When Y3BiTe (Pnma, No. 62) is calculated with r²SCAN+rVV10, the minimum Y–Te interatomic distance is 3.03 Å and the minimum Y–Bi interatomic distance is 3.07 Å.

We ran r²SCAN+U on CuCd(SeO3)2 (P21/c) and found that its minimum Se–O interatomic distance is 1.69 Å, its minimum Cu–O interatomic distance is 1.92 Å and its minimum Cd–O interatomic distance is 2.29 Å.

When Cs5NpS6 (C2/m, No. 12) is calculated with r²SCAN+rVV10, the minimum Np–S interatomic distance is 2.50 Å and the minimum Cs–S interatomic distance is 3.37 Å.

We ran r2SCAN on MgIr2Ga (Fm-3m, No. 225) and found that its minimum Ir–Ga interatomic distance is 2.63 Å and its minimum Mg–Ir interatomic distance is 2.63 Å.

We ran r²SCAN+U on Na5FeF8 (Cmmm, No. 65) and found that its minimum Fe–F interatomic distance is 1.93 Å and its minimum Na–F interatomic distance is 2.18 Å.

We ran r2SCAN on Ni4Cu3In (Pmma, No. 51) and found that its minimum Ni–Cu interatomic distance is 2.45 Å and its minimum Ni–In interatomic distance is 2.59 Å.

When CsYSe3O8 (P-1, No. 2) is calculated with r2SCAN, the minimum Se–O interatomic distance is 1.67 Å, the minimum Y–O interatomic distance is 2.22 Å and the minimum Cs–O interatomic distance is 3.08 Å.

When Ti3AlC (Cmcm, No. 63) is calculated with r2SCAN, the minimum Ti–C interatomic distance is 2.10 Å and the minimum Ti–Al interatomic distance is 2.74 Å.

We ran r2SCAN on Mg2HfRh3 (P4/mmm, No. 123) and found that its minimum Mg–Rh interatomic distance is 2.68 Å and its minimum Hf–Rh interatomic distance is 2.73 Å.

When Y3NiAl3Ge2 (P-62m, No. 189) is calculated with r2SCAN, the minimum Ni–Al interatomic distance is 2.61 Å, the minimum Al–Ge interatomic distance is 2.76 Å and the minimum Y–Ni interatomic distance is 2.80 Å.

We ran r²SCAN+rVV10 on Ba2Ge2Bi (Cmmm, No. 65) and found that its first-neighbor distance r(Ge–Ge) is 2.59 Å, its minimum Ge–Bi interatomic distance is 3.06 Å and its minimum Ba–Ge interatomic distance is 3.47 Å.

We ran r2SCAN on AgNi5Se8 (F-43m) and found that its minimum Ni–Se interatomic distance is 2.36 Å and its minimum Ag–Se interatomic distance is 2.49 Å.

When LaNi2Si2 (P4/nmm, No. 129) is calculated with r2SCAN, the minimum Ni–Si interatomic distance is 2.35 Å and the minimum La–Ni interatomic distance is 3.13 Å.

We ran r2SCAN on Au4InBi (F-43m, No. 216) and found that its first-neighbor distance r(Au–Au) is 2.81 Å, its minimum Au–Bi interatomic distance is 3.30 Å and its minimum Au–In interatomic distance is 3.30 Å.

We ran r2SCAN on Ba2LaPt4Sn3 (P-4m2, No. 115) and found that its minimum Pt–Sn interatomic distance is 2.69 Å, its minimum La–Pt interatomic distance is 2.88 Å and its minimum Ba–Pt interatomic distance is 3.49 Å.

When Cs2GdErTe4 (P-3m1, No. 164) is calculated with r²SCAN+rVV10, the minimum Er–Te interatomic distance is 3.08 Å, the minimum Gd–Te interatomic distance is 3.12 Å and the minimum Cs–Te interatomic distance is 3.76 Å.

We ran r2SCAN on Y2Mn2Ge2C (C2/m, No. 12) and found that its minimum Mn–C interatomic distance is 1.90 Å, its minimum Mn–Ge interatomic distance is 2.48 Å and its minimum Y–C interatomic distance is 2.58 Å.

We ran r2SCAN on LaPd2BiAs (P4/nmm, No. 129) and found that its minimum Pd–As interatomic distance is 2.53 Å, its minimum Pd–Bi interatomic distance is 2.72 Å and its minimum La–As interatomic distance is 3.32 Å.

We ran r2SCAN on Ti3Rh (Cmcm, No. 63) and found that its first-neighbor distance r(Ti–Ti) is 2.66 Å and its minimum Ti–Rh interatomic distance is 2.70 Å.

When KRu2P2 (I4/mmm, No. 139) is calculated with r2SCAN, the minimum Ru–P interatomic distance is 2.30 Å and the minimum K–P interatomic distance is 3.49 Å.

We ran r2SCAN on TiPd6Au5 (Cmmm, No. 65) and found that its minimum Pd–Au interatomic distance is 2.72 Å and its minimum Ti–Pd interatomic distance is 2.73 Å.

We ran r²SCAN+U on RbNaPuBr6 (P-31c, No. 163) and found that its minimum Pu–Br interatomic distance is 2.77 Å, its minimum Na–Br interatomic distance is 2.96 Å and its minimum Rb–Br interatomic distance is 3.44 Å.

We ran r2SCAN on Y2Zr2GaSb (I4mm, No. 107) and found that its minimum Zr–Ga interatomic distance is 2.93 Å, its minimum Zr–Sb interatomic distance is 3.09 Å and its minimum Y–Ga interatomic distance is 3.11 Å.

When Y2NiPt (Pmn2_1, No. 31) is calculated with r2SCAN, the minimum Ni–Pt interatomic distance is 2.67 Å, the minimum Y–Ni interatomic distance is 2.92 Å and the minimum Y–Pt interatomic distance is 2.93 Å.

We ran r²SCAN+U on RbFeCl3·2H2O (Pcca) and found that its minimum O–H interatomic distance is 0.98 Å, its minimum Fe–O interatomic distance is 2.11 Å, its minimum H–Cl interatomic distance is 2.17 Å, its minimum Fe–Cl interatomic distance is 2.50 Å and its minimum Rb–Cl interatomic distance is 3.38 Å.

We ran r²SCAN+rVV10 on C16H20CuMo6N6O22 (P-1) and found that its minimum Cu–N interatomic distance is 2.00 Å.

When BiNpCl6 (R-3, No. 148) is calculated with r²SCAN+rVV10, the minimum Bi–Cl interatomic distance is 2.72 Å and the minimum Np–Cl interatomic distance is 2.74 Å.

We ran r²SCAN+U+rVV10 on Cu5CrCl12 (C2/m) and found that its minimum Cu–Cl interatomic distance is 2.29 Å and its minimum Cr–Cl interatomic distance is 2.33 Å.

When Ca2AlRhO6 (P2_1/c, No. 14) is calculated with r2SCAN, the minimum Al–O interatomic distance is 1.89 Å, the minimum Rh–O interatomic distance is 1.95 Å and the minimum Ca–O interatomic distance is 2.32 Å.

We ran r2SCAN on ordered RbSr0.5Ca0.5F3 (P2_1/c, No. 14) and found that its minimum Ca–F interatomic distance is 2.25 Å, its minimum Sr–F interatomic distance is 2.39 Å and its minimum Rb–F interatomic distance is 2.83 Å.

When AgAl6 (R-3) is calculated with r2SCAN, the first-neighbor distance r(Al–Al) is 2.81 Å and the minimum Ag–Al interatomic distance is 2.84 Å.

We ran r2SCAN on ordered Ba0.2Sr0.8Mg (P4/mmm, No. 123) and found that its minimum Sr–Mg interatomic distance is 3.62 Å and its minimum Ba–Mg interatomic distance is 3.79 Å.